Simulation summary

Calculations on Cu4Ge2Zr3 (P-62m, #189) with RPBE (remark: +1.84 eV on another face) yield a RPBE adsorption energy of H relative to that of S of 2.37 eV. With RPBE, we obtain for AuBaPtSn2 (P4/nmm, #129) (remark: +1.32 eV on another face) a RPBE adsorption energy of H relative to that of S of 1.10 eV.